Within r2SCAN+rVV10, a substitutional phosphorus impurity at the tellurium site (site 1 of 2) in Cu₂CdGeTe₄ in No. 5 (under +0.75% of biaxial strain in the (110) plane, 1 in 20) (remark: doubtful: it includes the strain energy of another functional's geometry) is found to have a substitution energy E_sub of 0.73 eV.